DFT results

1. beta-silicon carbide, migration of the N_C–V_C pair, path: the lowest for long-range travel, charge +2: hybrid DFT (HSE06) (remark: a rival form or path lies close; the pair may not be bound; not checked against measurements) lowest eigenvalue of the saddle-point elastic dipole tensor relative to the orientation-averaged ground state (positive for lattice expansion) -12.4 eV, intermediate principal value of the saddle-point elastic dipole tensor relative to the orientation-averaged ground state (positive = expansive) -5.1 eV, largest principal value of the saddle-point elastic dipole tensor relative to the orientationally averaged ground-state dipole tensor (positive for lattice expansion) 25.9 eV
2. alpha-cobalt, migration of the Ag_Co–V_Co pair, path: the lowest for long-range travel within one plane: RPBE (remark: a rival form or path lies close; this method missed its lab check) lowest eigenvalue of the saddle-point elastic dipole tensor relative to the orientation-averaged ground state (positive for lattice expansion) -1.7 eV, intermediate principal value of the saddle-point elastic dipole tensor relative to the orientation-averaged ground state (positive = expansive) 3.2 eV, largest principal value of the saddle-point elastic dipole tensor relative to the orientationally averaged ground-state dipole tensor (positive for lattice expansion) 5.6 eV
3. hexagonal La2O3 [P-3m1], Co migration by the interstitial mechanism, path: the lowest for long-range travel within one plane, charge 0: DFT (r2SCAN) (remark: a rival form or path lies close; the supercell may bias an open shell's anisotropy; not checked against measurements) lowest eigenvalue of the saddle-point elastic dipole tensor relative to the orientation-averaged ground state (positive for lattice expansion) -9.6 eV, intermediate principal value of the saddle-point elastic dipole tensor relative to the orientation-averaged ground state (positive = expansive) -6.9 eV, largest principal value of the saddle-point elastic dipole tensor relative to the orientationally averaged ground-state dipole tensor (positive for lattice expansion) 1.9 eV
4. HfSiO4 [I41/amd], Ti migration by the interstitial mechanism, path: the lowest for long-range travel along one line, charge +2: DFT (PBEsol) (remark: the supercell may bias an open shell's anisotropy; not checked against measurements) lowest eigenvalue of the saddle-point elastic dipole tensor relative to the orientation-averaged ground state (positive for lattice expansion) -5.9 eV, intermediate principal value of the saddle-point elastic dipole tensor relative to the orientation-averaged ground state (positive = expansive) 0.9 eV, largest principal value of the saddle-point elastic dipole tensor relative to the orientationally averaged ground-state dipole tensor (positive for lattice expansion) 5.6 eV
5. wurtzite aluminum nitride [P63mc], Au_i migration, path: the lowest for long-range travel within one plane, charge -1: DFT (PBEsol) (remark: a rival form or path lies close; not checked against measurements) lowest eigenvalue of the saddle-point elastic dipole tensor relative to the orientation-averaged ground state (positive for lattice expansion) 0.6 eV, intermediate principal value of the saddle-point elastic dipole tensor relative to the orientation-averaged ground state (positive = expansive) 3.5 eV, largest principal value of the saddle-point elastic dipole tensor relative to the orientationally averaged ground-state dipole tensor (positive for lattice expansion) 6.6 eV
6. rhombohedral perovskite lanthanum aluminum oxide, N_i migration, path: the lowest for long-range travel, charge -1: DFT (r2SCAN) (remark: rough, as the host's stress is far from linear; a rival form or path lies close; not checked against measurements) lowest eigenvalue of the saddle-point elastic dipole tensor relative to the orientation-averaged ground state (positive for lattice expansion) -9.1 eV, intermediate principal value of the saddle-point elastic dipole tensor relative to the orientation-averaged ground state (positive = expansive) 4.5 eV, largest principal value of the saddle-point elastic dipole tensor relative to the orientationally averaged ground-state dipole tensor (positive for lattice expansion) 10.9 eV
7. alpha-aluminium oxide, Zn_i migration, path: the lowest for long-range travel, charge +2: DFT (r2SCAN) (remark: a rival form or path lies close; not checked against measurements) lowest eigenvalue of the saddle-point elastic dipole tensor relative to the orientation-averaged ground state (positive for lattice expansion) 0.2 eV, intermediate principal value of the saddle-point elastic dipole tensor relative to the orientation-averaged ground state (positive = expansive) 8.9 eV, largest principal value of the saddle-point elastic dipole tensor relative to the orientationally averaged ground-state dipole tensor (positive for lattice expansion) 33.2 eV
8. face-centered cubic iridium, migration of the In_Ir–V_Ir pair, path: the lowest for long-range travel: DFT (PBEsol) (remark: this method missed its lab check) lowest eigenvalue of the saddle-point elastic dipole tensor relative to the orientation-averaged ground state (positive for lattice expansion) -3.0 eV, intermediate principal value of the saddle-point elastic dipole tensor relative to the orientation-averaged ground state (positive = expansive) 6.0 eV, largest principal value of the saddle-point elastic dipole tensor relative to the orientationally averaged ground-state dipole tensor (positive for lattice expansion) 20.9 eV
9. monoclinic HfO2 [P21/c], As migration by the interstitial mechanism, path: the lowest for long-range travel within one plane, charge -1: hybrid DFT (HSE06) (remark: not checked against measurements) lowest eigenvalue of the saddle-point elastic dipole tensor relative to the orientation-averaged ground state (positive for lattice expansion) 3.3 eV, intermediate principal value of the saddle-point elastic dipole tensor relative to the orientation-averaged ground state (positive = expansive) 14.9 eV, largest principal value of the saddle-point elastic dipole tensor relative to the orientationally averaged ground-state dipole tensor (positive for lattice expansion) 34.8 eV
10. rutile germanium oxide, C_i migration, path: the lowest for long-range travel along one line, charge +4: DFT (r2SCAN) (remark: not checked against measurements) lowest eigenvalue of the saddle-point elastic dipole tensor relative to the orientation-averaged ground state (positive for lattice expansion) -12.6 eV, intermediate principal value of the saddle-point elastic dipole tensor relative to the orientation-averaged ground state (positive = expansive) 7.5 eV, largest principal value of the saddle-point elastic dipole tensor relative to the orientationally averaged ground-state dipole tensor (positive for lattice expansion) 16.9 eV
11. ordered Hf0.5Zr0.5O2 [Pc], B_i migration, an ordered alloy, path: the lowest for long-range travel along one line, charge +3: hybrid DFT (HSE06) (remark: a rival form or path lies close; not checked against measurements) lowest eigenvalue of the saddle-point elastic dipole tensor relative to the orientation-averaged ground state (positive for lattice expansion) -8.3 eV, intermediate principal value of the saddle-point elastic dipole tensor relative to the orientation-averaged ground state (positive = expansive) -1.6 eV, largest principal value of the saddle-point elastic dipole tensor relative to the orientationally averaged ground-state dipole tensor (positive for lattice expansion) 5.8 eV
12. boron nitride [F-43m], C_i migration, path: the lowest for long-range travel, charge 0: hybrid DFT (HSE06) (remark: a rival form or path lies close; not checked against measurements) lowest eigenvalue of the saddle-point elastic dipole tensor relative to the orientation-averaged ground state (positive for lattice expansion) -14.6 eV, intermediate principal value of the saddle-point elastic dipole tensor relative to the orientation-averaged ground state (positive = expansive) -8.9 eV, largest principal value of the saddle-point elastic dipole tensor relative to the orientationally averaged ground-state dipole tensor (positive for lattice expansion) 21.7 eV